Q: What does PET-MAD-S 1.6 (machine-learned potential) give for monoclinic GeSi4C4Sn in Cm, No. 8 (remark: without LO-TO splitting)?
A: The ω_max(Γ) is 792 cm⁻¹.

Task: estimate the HSEsol result for cubic CsNa2Bi in Fm-3m, No. 225.
Answer: calculated E_gap 0.60 eV

Task: estimate the DFT (r2SCAN) result for rhombohedral V3W2 in R-3m, No. 166.
Answer: density of electronic states g(E) within roughly 0.2 eV on either side of the Fermi level 1.053 states/eV per atom

Q: What does DFT (LDA) give for YCdAl4 in F-43m?
A: The density of electronic states g(E) within roughly 0.2 eV on either side of the Fermi level is 0.718 states/eV per atom.

Q: What does PET-OMat-S (machine-learned potential) give for monoclinic CoPd3GeSi3 in Pm, No. 6?
A: The shear modulus (VRH average) is 56.92 GPa, the Hill-averaged Young's modulus is 151.1 GPa, the VRH Poisson's ratio is 0.328, the longitudinal acoustic velocity (polycrystalline average) is 5.399 km/s, the polycrystalline transverse sound velocity is 2.734 km/s and the Debye temperature ΘD from the average sound velocity is 373.4 K.

Q: What does DFT-PBEsol give for monoclinic Ni3Sb4 in C2/m, No. 12 (under an applied pressure of 2.5 GPa)?
A: The average volume per atom is 17.8 Å^3/atom.

Q: What does revTPSS give for monoclinic Cs2InSb in P21/m, No. 11 (+0.5% uniaxial deformation along [010])?
A: The calculated minimum vertical band gap is 0.440 eV.

Task: estimate the MACE-MPA-0 (machine-learned potential) result for trigonal BaCa2CuSnSiO8 in P3, No. 143 (remark: without LO-TO splitting).
Answer: ω_max(Γ) 869 cm⁻¹

Task: estimate the AM05 result for tetragonal ordered Hf0.5Zr0.5O2 in P-4m2, No. 115 (under biaxial strain of +1.2% in the (001) plane).
Answer: effective mass of electrons 0.79 m₀

Q: What does r²SCAN+D3(BJ) give for AlIn3Se4 in P1 (P1 order with 50% unlike pairs)?
A: The calculated E_gap is 1.17 eV.

Task: estimate the PET-MAD-S 1.6 (machine-learned potential) result for orthorhombic Au4SnGeSb2 in Cmmm, No. 65.
Answer: energy difference ΔE with respect to the P2/m ordered configuration -4.866 meV atom⁻¹

Task: estimate the DFT-PBEsol result for monoclinic Fr4NaAg3S4 in C2/m, No. 12 (under an applied pressure of 4 GPa).
Answer: average volume per atom 28.8 Å^3/atom

Task: estimate the MACE-MPA-0 (machine-learned potential) result for monoclinic Fe9Ge in C2/m, No. 12.
Answer: formation energy from the elements -0.05 eV per atom

Task: estimate the hybrid DFT (HSE06) result for monoclinic Co2Ni2CuRu2 in Pm, No. 6 (remark: doubtful: it includes the strain energy of another functional's geometry).
Answer: formation energy from the elements 0.08 eV per atom

Task: estimate the r²SCAN+D3(BJ) result for triclinic C12H14N4O6Cd in P-1, No. 2.
Answer: calculated E_gap 2.79 eV

Q: What does HSE06+D3(BJ) give for monoclinic VTeS in P2/m, No. 10 (spin-restricted)?
A: The calculated E_gap is 0.00 eV.

Q: What does PET-MAD-S 1.6 (machine-learned potential) give for tetragonal Ti3Ru2Cu in P4/mmm, No. 123 (+2.4% uniaxial deformation along [001])?
A: The strain-induced change in total energy is 3.316 meV atom⁻¹ and the uniaxial normal stress (compression negative) is 3.033 GPa.

Q: What does DFT (r2SCAN) give for Nb2Pt2S6TeSe in Cm (remark: doubtful: it includes the strain energy of another functional's geometry)?
A: The formation energy from the elements is -0.67 eV per atom.

Q: What does DFT-PBEsol give for tetragonal Sr2InBi5 in I4/mmm, No. 139 (initial structure: I4/mmm)?
A: The average volume per atom is 30.6 Å^3/atom.

Task: estimate the r²SCAN+D3(BJ) result for monoclinic HSbSe2 in C2/m, No. 12.
Answer: calculated minimum vertical band gap 1.263 eV

Task: estimate the DFT-PBEsol result for orthorhombic Pb2GeS3 in Amm2, No. 38 (fixed Pb2SnS3 cell).
Answer: calculated minimum vertical band gap 0.878 eV

Q: What does DFT (r2SCAN) give for orthorhombic Nb4ReMo in Cmmm, No. 65?
A: The longest Mo bond length in the first coordination shell is 2.769 Å.

Q: What does DFT-PBEsol give for orthorhombic TaWCo3Al3 in Pmm2, No. 25?
A: The density of electronic states g(E) within roughly 0.2 eV on either side of the Fermi level is 0.838 states/eV per atom, the spin polarization near EF is -1.76 %, the highest spin magnetic moment among all atomic sites is 0.389 μB, the MCA energy (positive for easy-axis anisotropy) is -0.015 meV atom⁻¹, the MAE density (easy axis if positive) is -0.178 MJ/m³ and the orbital contribution to the magnetic moment of the most magnetic element is 0.014 μB.

Q: What does r²SCAN+D3(BJ) give for trigonal Sn3S2Se2Te2 in P3m1, No. 156 (P3m1-type order, 33% pairs of dissimilar atoms)?
A: The a-axis lattice constant is 3.855 Å, the lattice parameter c is 18.99 Å, the density is 5.662 g/cm3 and the ⟨dNN⟩ is 2.722 Å.

Q: What does hybrid DFT (HSE06) give for monoclinic In5AlGa2PAs7 in Pm, No. 6?
A: The calculated minimum vertical band gap is 0.823 eV.

Task: estimate the DFT (r2SCAN) result for tetragonal ordered Hg0.25Zn0.75Se in P-4m2, No. 115.
Answer: bulk modulus K 61 GPa

Task: estimate the WC result for AgNi2VS4 in P-42m (+2% biaxial strain in the (001) plane).
Answer: net magnetization 0.20 Bohr magnetons per atom

Q: What does DFT (r2SCAN) give for tetragonal Ti2Cu2WRu3 in P4mm, No. 99 (fixed Ta2Ti2WRu3 cell)?
A: The ⟨dNN⟩ is 2.632 Å and the mean first-shell distance at the Cu site is 2.803 Å.

Task: estimate the DFT-PBEsol result for trigonal cupric hexafluorosilicate in P-31c, No. 163 (fixed CuGeF6 cell).
Answer: calculated E_gap 0.00 eV

Q: What does DFT (LDA) give for monoclinic C6H10S2 in P21/c, No. 14 (under biaxial strain of +1.5% in the (001) plane) (remark: doubtful)?
A: The effective mass of electrons is 0.89 m₀.

Q: What does DFT (r2SCAN) give for trigonal V3NbAl2N2 in P3m1, No. 156 (under biaxial strain of -1.5% in the (11-20) plane)?
A: The out-of-plane strain normal to (11-20) is 1.121 %.

Q: What does revPBE0 give for TeSe in P1 (-0.5% uniaxial strain along [100]) (remark: doubtful: the step to a band edge, which was taken from another method's bands, may not hold here)?
A: The calculated E_gap is 1.81 eV.
Experiment gives unstrained Se0.5Te0.5 (alloy, P3121) an optical gap of 0.75 eV (approximate, nominal composition, optical absorption).